Simulation summary

According to optB86b-vdW on r2SCAN geometries, Sc in solid solution in RhAl (#221) (chemical potentials bounded by the elemental phases or spontaneous vacancy formation, competing compounds not considered) (remark: the same calculation in r2SCAN missed its lab check) has an equilibrium activation energy for diffusion by the Al vacancy mechanism, relative to its most stable site (Rh-rich limit) of 2.14 eV and an activation energy for Al-vacancy-mediated diffusion at equilibrium under Al-rich conditions, referenced to the most stable site of 3.87 eV. At the optB86b-vdW on r2SCAN geometries level, Mn in solid solution in AuAl2 (#225) (chemical potentials bounded by the elemental phases or spontaneous vacancy formation, competing compounds not considered) (remark: the same calculation in r2SCAN missed its lab check) shows an equilibrium activation energy for diffusion by the Al vacancy mechanism, relative to its most stable site (Au-rich limit) of 2.00 eV and an activation energy for Al-vacancy-mediated diffusion at equilibrium under Al-rich conditions, referenced to the most stable site of 3.29 eV.